Crystal	Symmetry	Functional	Calculated band gap [eV]
Sn5Si	P1	r²SCAN	0.00